DFT results

| crystal | space group | system | experimental value | method | remark | result |
|---|---|---|---|---|---|---|
| TiNbO4 | #119 | -1.6% uniaxial strain along [110] | - | DFT (r2SCAN) | - | DOS near EF (about ±0.2 eV) 0.429 states/eV per atom; spin polarization near the Fermi level 79.02 %; largest on-site spin moment 0.505 μB; strain energy per atom 1.254 meV/atom; tension-positive uniaxial stress -1.905 GPa |
| L12 Ni3Mn | #221 | - | ordered moment 3.18 μB (Cu3Au type, ordered, for Mn, 298 K, neutron diffraction) | revPBE | - | DOS near EF (about ±0.2 eV) 0.891 states/eV per atom; spin polarization near the Fermi level -9.69 %; largest on-site spin moment 3.264 μB |
| ZrWC2 | Pmm2 | -3% uniaxial strain along [001], other dimensions held | - | DFT-PBE | - | DOS near EF (about ±0.2 eV) 0.730 states/eV per atom; mean Fermi velocity ⟨vF⟩ 3.033 10⁵ m/s; strain energy per atom 15.58 meV/atom; tension-positive uniaxial stress -14.22 GPa |
| NbTiSiGe | #47 | at 2.5 GPa | - | WC | - | DOS near EF (about ±0.2 eV) 0.603 states/eV per atom; mean Fermi velocity ⟨vF⟩ 4.621 10⁵ m/s |
| Ni2Cu | Fm-3m | at 20 GPa | - | optB88-vdW | - | DOS near EF (about ±0.2 eV) 1.605 states/eV per atom; mean Fermi velocity ⟨vF⟩ 1.436 10⁵ m/s; spin polarization near the Fermi level -79.26 %; largest on-site spin moment 0.417 μB |
| hexagonal YPdAl | - | - | - | LAK | - | DOS near EF (about ±0.2 eV) 0.638 states/eV per atom |
| sodium titanium disulfide | #166 | - | - | r2SCAN+rVV10 | - | DOS near EF (about ±0.2 eV) 0.597 states/eV per atom; mean Fermi velocity ⟨vF⟩ 3.244 10⁵ m/s |
| HfTa2W2Cr | #12 | - | - | PBE+SOC | - | DOS near EF (about ±0.2 eV) 0.505 states/eV per atom |
| HfMoS4 | Cm | - | - | PBE+D3(BJ) | - | DOS near EF (about ±0.2 eV) 0.516 states/eV per atom |
| ZrHfTi2Si4 | #47 | - | - | DFT (r2SCAN) | - | DOS near EF (about ±0.2 eV) 0.485 states/eV per atom |
| TaWTe4 | #187 | - | - | DFT-PBE | - | DOS near EF (about ±0.2 eV) 0.515 states/eV per atom |
| CsCl-type ZrRu | - | - | - | LDA+SOC | - | DOS near EF (about ±0.2 eV) 0.308 states/eV per atom; mean Fermi velocity ⟨vF⟩ 6.263 10⁵ m/s |
| HfMoN2 | P-3m1 | +1.5% uniaxial strain along [1-100] | - | SCAN | - | DOS near EF (about ±0.2 eV) 0.322 states/eV per atom |
| Hf5CN4 | #166 | -3.6% biaxial strain in the (0001) plane | - | DFT-PBEsol | - | DOS near EF (about ±0.2 eV) 0.264 states/eV per atom; strain energy per atom 50.43 meV/atom; ⟨σ∥⟩ (tension positive) -19.96 GPa |
| TiVCN | #123 | +2% uniaxial strain along [001] | - | DFT-PBEsol | - | DOS near EF (about ±0.2 eV) 0.541 states/eV per atom; mean Fermi velocity ⟨vF⟩ 4.805 10⁵ m/s; tension-positive uniaxial stress 12.18 GPa |
| La2RuAlO6 | #87 | -1% biaxial strain in the (001) plane | - | DFT-PBEsol | - | DOS near EF (about ±0.2 eV) 0.429 states/eV per atom; spin polarization near the Fermi level -84.89 %; largest on-site spin moment 0.538 μB; strain energy per atom 2.502 meV/atom; ⟨σ∥⟩ (tension positive) -3.558 GPa |
| body-centered tetragonal indium | - | +3.6% biaxial strain in the (001) plane, other dimensions held | - | PBE+D3(BJ) | - | DOS near EF (about ±0.2 eV) 0.477 states/eV per atom; mean Fermi velocity ⟨vF⟩ 14.00 10⁵ m/s; ⟨σ∥⟩ (tension positive) 2.611 GPa |
| CrBiMoSb3 | #6 | -1.2% uniaxial strain along [100] | - | DFT-PBEsol | - | DOS near EF (about ±0.2 eV) 0.821 states/eV per atom; spin polarization near the Fermi level -19.13 %; largest on-site spin moment 2.574 μB; strain energy per atom 0.968 meV/atom; tension-positive uniaxial stress -1.121 GPa |
| ordered Zr0.5Ti0.5Si | #26 | +2% uniaxial strain along [100], other dimensions held | - | DFT (LDA) | - | DOS near EF (about ±0.2 eV) 0.288 states/eV per atom; strain energy per atom 4.977 meV/atom; tension-positive uniaxial stress 5.209 GPa |
| TiTaNbC3 | #156 | +2.25% biaxial strain in the (10-10) plane | - | optB86b-vdW | - | DOS near EF (about ±0.2 eV) 0.328 states/eV per atom |
| HfSeTe | #187 | -0.5% biaxial strain in the (0001) plane | - | rev-vdW-DF2 | doubtful | DOS near EF (about ±0.2 eV) 0.354 states/eV per atom |
| Rb2PbClF6 | #225 | - | - | DFT (LDA) | - | DOS near EF (about ±0.2 eV) 0.726 states/eV per atom |
| Ta | Fm-3m | - | - | DFT-PBEsol | - | DOS near EF (about ±0.2 eV) 1.196 states/eV per atom; mean Fermi velocity ⟨vF⟩ 5.744 10⁵ m/s; total energy with respect to the body-centered cubic phase 263.3 meV/atom |
| Ag7In3 | #156 | -2.25% biaxial strain in the (0001) plane | - | DFT (LDA) | - | DOS near EF (about ±0.2 eV) 0.296 states/eV per atom; ⟨σ∥⟩ (tension positive) -4.894 GPa |